First-principles data

bare molybdenum(110) versus amorphous SiO2, OH coverage 4.1 nm⁻², initial uptake of bis(ethylbenzene)molybdenum after the inhibitor butanal (100 Pa; a layer with a one-molecule gap in each cell wherever it stays), p_precursor = 10 Pa by transition-state theory on rev-vdW-DF2//r2SCAN+rVV10 (no better than guessing on published processes) (remark: this method missed its lab check on sticking probabilities; first steps on ideal surfaces, not a film's selectivity; one patch of a glass that a learned potential made; the limits are for a further step that takes 1 s or no time; the slab has a lower form; this approach missed its lab check on selectivity; uptake on Mo(110) may be too high; uptake on SiO2 is rough) => lower limit of log10 of the uptake-rate ratio Mo(110)/SiO2 at 150 °C -14.0, lower limit of log10 of the uptake-rate ratio Mo(110)/SiO2 at 250 °C -11.4, lower limit of log10 of the uptake-rate ratio Mo(110)/SiO2 at 350 °C -9.6, upper estimate of log10 of the uptake rate on Mo(110) relative to SiO2 at 150 °C -11.6, upper estimate of log10 of the uptake rate on Mo(110) relative to SiO2 at 250 °C -6.8, upper estimate of log10 of the uptake rate on Mo(110) relative to SiO2 at 350 °C -3.5